indium aluminum arsenide In$_{5}$AlAs$_{6}$ (Cm) by LAK => computed electronic band gap 0.9 eV
ordered W$_{0.5}$Mo$_{0.5}$Te$_{2}$ (Cc) by optB88-vdW => volume per atom 27 Å³ per atom
In$_{3}$Se$_{2}$S (Cm), +2% isotropic strain within the (100) plane by PBE+D3(BJ) => reciprocal of the direction-averaged inverse hole effective mass 0.146 m_e, strain energy E$_{s}$ 3.684 meV per atom, average in-plane stress (tensile positive) 1.006 GPa
GaAlBN$_{3}$ (P3m1) by PBE => CBM effective mass 0.41 m_e
alpha-cristobalite SiO2 (P41212) by r²SCAN => frequency of the lowest Γ-point optical mode (negative values denote imaginary frequencies) 51.06 1/cm
ordered Cs$_{0.5}$Rb$_{0.5}$Cl (P$\bar{3}$m1), +3% biaxial (0001) strain at constant perpendicular cell length by PBEsol => frequency of the lowest Γ-point optical mode (negative values denote imaginary frequencies) 38.47 1/cm, one-third of the trace of the high-frequency dielectric tensor 2.391
ordered In$_{0.25}$Ga$_{0.75}$Se (P3m1), uniaxial [11$\bar{2}$0] strain of -1.5% by PBE+D3(BJ) => unit-cell edge length a 3.833 Å, unit-cell parameter c 16.12 Å, density 5.229 g/cc, mean nearest-neighbor separation 2.511 Å, distance from selenium to the closest atom in its first coordination shell 2.488 Å, largest Se–ligand distance in the first coordination shell 2.614 Å
HfTiGe$_{2}$O$_{8}$ (Pm), uniaxial [010] strain of +1.6% by GLLB-SC (remark: doubtful) => CBM effective mass 7.35 m_e
gallium aluminum nitride GaAl$_{2}$N$_{3}$ (P$\bar{3}$m1), +1.2% isotropic strain within the (10$\bar{1}$0) plane by PET-OMAD-S (machine-learned potential) => volume per atom 9 Å³ per atom
CaCu$_{3}$Zn$_{2}$ intermetallic (Cmmm), -1% isotropic strain within the (010) plane by PBE => N(E) within ~0.2 eV of E$_{F}$ 0.443 states/eV per atom, strain energy E$_{s}$ 1.919 meV per atom
CuGaAsBr (I2$_{1}$2$_{1}$2$_{1}$), uniaxial [100] strain of -0.75% by PBE (remark: doubtful: the gap is so narrow that the bands may be crossed or inverted) => computed electronic band gap 0.1 eV
SnSiGe$_{2}$O$_{8}$ (P$\bar{1}$) by MS2 => reciprocal of the direction-averaged inverse hole effective mass 1.370 m_e
Ga$_{4}$Al$_{3}$Sb$_{3}$As$_{4}$ (R3m) by PET-MAD-S 1.6 (machine-learned potential) => C44 30.78 GPa
KSc2AgS4 (P2/m), on the lattice of KSc2AgSe4 by PBEsol => CBM effective mass 0.55 m_e
ordered ZrS$_{1.5}$Se$_{0.5}$ (P3m1) by PBE+D3(BJ) (remark: doubtful) => unit-cell parameter c 11.60 Å
SnPF (P3m1) by PET-MAD-S 1.6 (machine-learned potential) (remark: doubtful: it includes the strain energy of another functional's geometry) => ΔH$_{f}$ -0.7 eV atom⁻¹